Crystal & Space group & System & Method & Remark & Result \\
\hline
monoclinic HfO2 & P21/c & N on O's site next to S on O's site & PBE0 & N_O–S_O(+5) may not be converged; the host may rearrange around N_O–S_O(+3); a level of N_O–S_O may be missing & (5+/3+) CTL above the VBM 1.86 eV \\
iron cobalt boride (Fe$_{3}$CoB$_{4}$) & Pm & (100) surface plane, top layer FeB, then FeB and FeB & r2SCAN & - & E$_{vac}$ − E$_{F}$ 4.7 eV \\
yttrium silicide (YSi) & P2$_{1}$/m & (100) surface plane, top layer half a layer of Si, then Y, YSi, Y, Si, Si, Y, half a layer of Si and Y$_{2}$Si & r2SCAN & - & change in distance of the outermost Si atoms from the slab midplane on relaxation -0.12 angstrom \\
zinc-blende InP & F-43m & Mg on In's site next to a vacancy of P & r2SCAN & - & (2+/0) CTL above the VBM 0.17 eV \\
SrCu$_{2}$(BO$_{3}$)$_{2}$ & I4/mcm & (001) surface plane, top layer half a layer of Sr, then Cu$_{2}$B$_{2}$O$_{6}$, from the bulk band edges & r2SCAN & - & electron affinity (EA) 1.7 eV \\
epsilon-GaSe & - & Sb replacing Se, 2i, frac. coords. 2/3 1/3 0.15 & DD-RSH-CAM & - & (0/-) CTL above the VBM 0.45 eV; (0/-) CTL below the CBM 1.76 eV \\
barium platinum phosphide (BaPt$_{2}$P$_{3}$) & P2$_{1}$/c & neutral missing P atom, Wyckoff position 4e at (0.07, 0.12, 0.57), P-rich limit & r2SCAN & - & defect formation energy (no ionic relaxation) 3.48 eV \\
rubidium lithium bromide (RbLiBr$_{2}$) & Cmcm & (130) surface plane, top layer Li, then Rb, from the bulk band edges & HSE06 & - & ionization potential 6.6 eV \\
BaAl(BO$_{3}$)F$_{2}$ & P-62c & Si replacing B & r2SCAN with HSE06 band edges & - & PL FWHM (300 K, hole capture, initial charge -1) 0.85 eV \\
brookite TiO$_{2}$ & - & missing Ti atom, in the growth environment that most promotes this defect & r2SCAN with HSE06 band edges & - & charge-state +4 formation energy (E$_{F}$ at the VB maximum) 2.07 eV; charge-state +3 formation energy (E$_{F}$ at the VB maximum) 2.82 eV; charge-state +1 formation energy (E$_{F}$ at the VB maximum) 4.70 eV; charge-state 0 formation energy (E$_{F}$ at the VB maximum) 6.16 eV; charge-state -1 formation energy (E$_{F}$ at the VB maximum) 7.45 eV; charge-state -4 formation energy (E$_{F}$ at the VB maximum) 11.60 eV \\
barium lanthanum zinc oxide (BaLa$_{2}$ZnO$_{5}$) & I4/mcm & N replacing O, 16l site at (0.15, 0.65, 0.37) & r2SCAN with HSE06 band edges & - & zero-phonon transition energy for electron capture by the q = 0 defect 2.90 eV; Franck–Condon relaxation energy on electron trapping by the 0 charge state 0.90 eV; ⟨ħω⟩ (e⁻ capture, initial q = 0) 52 meV; lower bound on the Huang–Rhys factor S for electron capture in charge state 0 17.1; classical nonradiative multiphonon (NMP) barrier for electron capture in charge state 0 1.12 eV; luminescence band maximum for radiative capture of an electron by the defect with charge 0 2.00 eV \\
Th3P4-type La$_{3}$Se$_{4}$ & - & (211) surface plane, top layer Se, then La & r2SCAN+rVV10 & - & E$_{vac}$ − E$_{F}$ 3.1 eV \\